| crystal | space group | system | functional | result | expt. |
|---|---|---|---|---|---|
| CaSb4Te7 | P-3m1 | - | r2SCAN+rVV10 | lattice thermal conductivity along the most conductive direction at 300 K (BTE, r2SCAN) 1.91 W/(m K) | - |
| lacunar spinel GaV4Se8 | F-43m | - | DFT (r2SCAN) | TD-DFT optical penetration depth δp at λ = 30.4 nm 92.1 nm; TD-DFT optical penetration depth δp at λ = 58.4 nm 15.3 nm; TD-DFT reflectivity R at λ = 30.4 nm 0.11 %; TD-DFT reflectivity R at λ = 58.4 nm 13.8 % | - |
| Ba3NiO4 | R3c | - | DFT (r2SCAN) | volume per atom 18.5 Å³/atom | - |
| Y3PtAl3Ge2 | P-62m | - | DFT (r2SCAN) | K0 98 GPa | - |
| CeRu2Ge2 | I4/mmm | - | r2SCAN+rVV10 | net spin moment 0.19 μ_B/atom | saturation moment per atom 0.38 μB (ThCr2Si2 type, spontaneous moment, approximate) |
| Mg2WN3 | C2/c | - | DFT (r2SCAN) | luminous transmittance in daylight (10 nm film) 83 %; Q_LSP (−ε′/ε″) at 633 nm 0.00; power reflection coefficient at 633 nm 29 %; difference in %R between polarizations (λ = 633 nm) 36 points; avg. imaginary dielectric constant from band-to-band transitions (800–2500 nm) 8.5; spectrally averaged (700–1350 nm) volume-normalised absorption of a small nanosphere in water 7.3 μm² per μm³ | - |
| Bi2CuSe3Cl | C2/m | temperature: 900, bands: hse06, carriers: electrons, doping: 19 | strained cells' stresses (r2SCAN+rVV10) | P-wave modulus (AMSET input) 55 GPa | - |
| Sr4Hg3Tl | I4/mmm | - | DFT (r2SCAN) | net spin moment 0.00 μ_B/atom | - |
| La2Te | I4/mmm | - | the Boltzmann equation for a metal (on r2SCAN's electron-phonon coupling, with PBEsol's spin-orbit correction) | r2SCAN electron mean free path at 300 K, including any spin-orbit correction 3.1 nm; electron-phonon resistivity ρe-ph at T = 300 K 68.62 uOhm cm; ρ(300 K) for 8 nm × 8 nm wire (r2SCAN, SOC-corrected where applicable) 72.8 uOhm cm; Drude relaxation time at 300 K (r2SCAN, with any spin-orbit correction) 6.2 fs; r2SCAN electrical resistivity anisotropy ratio (max/min, including any SOC correction) 2.98; minimum over directions of the phonon-limited resistivity ρ at 300 K (r2SCAN, with SOC correction if any) 53.42 uOhm cm | - |
| Y2PS | R-3m | - | DFT (r2SCAN) | D_calc 4.53 g/cm^3; formation energy ΔEcp relative to the most competing phases -5 meV per atom; cohesive energy Ec 5.79 eV per atom; D(EF) 0.31 per eV per atom | - |
| Be5Te3Se2 | C2 | temperature: 300 | DFT (r2SCAN) | κL,c(300 K) from DFT (r2SCAN) + phonon BTE 35.81 W/(m K); r2SCAN isotope effect P = (κ_pure − κ_nat)/κ_nat on the lattice thermal conductivity at 300 K 41.64 % | - |
| Mg3SeS2 | P-3m1 | - | PBE0 | calculated direct gap Eg^dir 4.54 eV; D_calc 3.24 g/cm^3; formation energy ΔEcp relative to the most competing phases 16 meV per atom | - |
| CaAg2Ge2(101) surface | I4/mmm | - | DFT (r2SCAN) | E_vac − EF 2.99 eV | - |
| ZnIn2SnP4 | I-42m | - | DFT (r2SCAN) | volume per atom 24.2 Å³/atom | - |
| LuBiSe2 | R-3m | - | r2SCAN+rVV10, with independent particles | film k at 248 nm 1.50; n_film(248 nm) 1.50 | - |
| Sc3N2 | R-3m | (01-15) surface | DFT (r2SCAN) | surface formation energy 1.32 J/m^2 | - |